Calculated properties

Q: What does DFT (r2SCAN) give for bismuth(III) phosphate (BiPO4) in Cmcm, #63 (at p = 6 GPa)?
A: The lowest optical-branch frequency at the BZ center (negative for an imaginary mode) is -30.78 cm⁻¹, the direction-averaged optical dielectric constant is 4.024 and the directionally averaged long-wavelength refractive index is 2.006.

Task: estimate the r2SCAN+D4 result for Cd3HgS3Se in Pm.
Answer: hole effective mass (harmonic mean over directions) 0.270 m_0